amorphous InGaZnO4 (cooled at 270 K/ps), O atom (neighbours Zn at 1.87 Å (which has 4 O), Zn at 1.94 Å (4 O), In at 2.03 Å (5 O)), defect-free, quenched sample 3, 1 eV broadening, energy scale calibrated to ZnO's measured peak / r²SCAN with half a core hole (remark: not checked against measurements; a learned potential made the glass) / O K-edge absorption cross section at the 1st of 4 peaks 0.85 Mb / O K-edge XANES peak height (absolute cross section, 2nd of 4 peaks) 0.83 Mb / σ_abs at the 3rd of 4 O K-edge peaks 0.91 Mb / peak absorption cross section σ_peak at the oxygen K edge (4th peak out of 4) 0.40 Mb